DFT results

Crystal; Case; Method; Remark; Result
amorphous In-Ga-Zn-O (In:Ga:Zn = 4:1:1); "O atom (of a hydroxyl; neighbours Zn at 1.92 Å (which has 5 O), In at 2.26 Å (5 O); H at 0.974 Å; 0.97 Å from the defect) at interstitial H (charge -1; as a hydroxyl; nearest metals Zn at 2.5 Å, In at 2.8 Å, In at 2.8 Å, Ga at 3.0 Å and Ga at 3.1 Å)"; HSE06 ΔSCF on r2SCAN geometries; "a learned potential made the glass; it may ionize in a larger cell; metals trap two of the electrons, and in HSE06 such forms are almost never as stable as charge +1; without the cell's charged background, about 0.2 eV higher per unit of positive charge"; O 1s XPS binding energy shift vs. the mean over O atoms in the defect-free film 0.42 eV
low-density amorphous InGaZnO4 (4.75 g/cm³); "O atom (of a hydroxyl; neighbours Zn at 1.91 Å (which has 4 O), In at 2.26 Å (4 O); H at 0.977 Å; 0.98 Å from the defect) at interstitial H (charge -1; as a hydroxyl; nearest metals Zn at 2.3 Å, Ga at 2.3 Å, In at 2.6 Å, In at 2.8 Å and In at 2.8 Å)"; LAK ΔSCF on r2SCAN geometries; "a learned potential made the glass; it may ionize in a larger cell; metals trap two of the electrons, and in HSE06 such forms are almost never as stable as charge +1; includes a lasting rearrangement of the glass; without the cell's charged background, about 0.2 eV higher per unit of positive charge"; O 1s XPS binding energy shift vs. the mean over O atoms in the defect-free film 0.03 eV
α-cristobalite SiO2(101) slab with single (Q3) silanols at a coverage of 4.9 nm⁻²; "O atom (in Cl2OV; bonded to V; accepting an H bond from O) of the adsorbed product of the step O-H* + VOCl3 → O-VOCl2* + HCl, coverage 0.61 × 10¹⁴ cm⁻²"; HSE06 ΔSCF on r2SCAN+rVV10 geometries; "not checked against measurements; the product may have lower forms"; ΔBE(O 1s) vs. O bonded to V in VOCl3(g) -0.75 eV
monoclinic HfO2; substitutional mercury impurity at the hafnium site, charge -2, atom: O with 2 Hf at 1.96 to 2.05 Å and 1 Hg at 2.22 Å, 2.2 Å from the defect; r2SCAN ΔSCF; such values missed their lab check; "O 1s binding energy shift with respect to the corresponding site in the pristine bulk -0.99 eV; ΔE_B(O 1s) relative to the perfect-crystal O site average -1.23 eV; initial-state O 1s binding-energy shift with respect to the corresponding site in the pristine crystal -0.76 eV; final-state term of the O 1s CLS (referenced to the equivalent site in the defect-free bulk) -0.23 eV"